DFT results

V_O with 2 added H near the a-Al2O3/a-InGaZnO4 interface, a-Al2O3 side of interface 2, d = 2.0 Å
functional: DFT-HSE06
remark: one site in one model; a lower structure may be missing; the passivant doesn't stay bonded at the defect; includes a wider rearrangement of the stack; an unsure charge correction; its depth differs with its charge; not checked against measurements
total binding energy with respect to 2 isolated H atoms (positive = stable), Fermi level at the a-InGaZnO4 valence band edge: 10.12 eV
total energy gain from adding 2 free H atoms, with the Fermi level in the middle of the gap of amorphous InGaZnO4: 7.50 eV
energy required to remove 2 H as free atoms, with E_F at the CBM of amorphous InGaZnO4: 4.88 eV